compound	space group	case	functional	remark	result	experimental value
La2Zr2O7	Fd-3m, no. 227	-	DFT (r2SCAN)	-	density 6.01 g/cc; formation energy ΔEcp relative to the most competing phases -56 meV per atom; cohesive energy 7.35 eV per atom	density 6 g/cm³ (pyrochlore, theoretical density from XRD lattice parameter, X-ray diffraction)
V5Ge3C	P63/mcm	(11-22) surface	DFT (r2SCAN)	-	specific surface energy 1.84 J/m^2	-
Na4NiSb2O8	P21/c, no. 14	-	r²SCAN+U	the magnetic order is undecided	maximum local magnetic moment 1.67 μ_B; magnetic polarization J 0.10 T; energetic preference for ferromagnetism over the lowest-lying alternative ordering 0.0 meV per magnetic atom	-
hexagonal Ta2N	P-31m, no. 162	(11-21) surface	DFT (r2SCAN)	-	work function φ 4.18 eV	-